DFT results

DFT (r2SCAN) run on hexagonal magnesium diboride(0001) finished: r²SCAN adsorption energy E_ads of molecularly adsorbed NH3 = -1.00 eV
DFT (r2SCAN) run on CrB-type zirconium monosilicide(111) finished: r²SCAN adsorption energy E_ads of molecularly adsorbed NH3 = -1.04 eV
DFT (r2SCAN) run on CuBaP(10-12) (P63/mmc) finished: r²SCAN adsorption energy E_ads of molecularly adsorbed NH3 = -0.76 eV
DFT (r2SCAN) run on ZnBa3O(010) (Cmcm) finished: r²SCAN adsorption energy E_ads of molecularly adsorbed NH3 = -0.52 eV
DFT (r2SCAN) run on BiSn3La8ON2F(101) (P21) finished: r²SCAN adsorption energy E_ads of molecularly adsorbed NH3 = -0.93 eV
DFT (r2SCAN) run on Nb5C4H(001) (I4/m) finished: r²SCAN adsorption energy E_ads of molecularly adsorbed NH3 = -0.98 eV
DFT (r2SCAN) run on Y5SiTe4(310) (I4/m) finished: r²SCAN adsorption energy E_ads of molecularly adsorbed NH3 = -1.03 eV
DFT (r2SCAN) run on ordered Sr0.25Ca0.75Zr4C3N2(01-15) (R-3m) finished: r²SCAN adsorption energy E_ads of molecularly adsorbed NH3 = -0.78 eV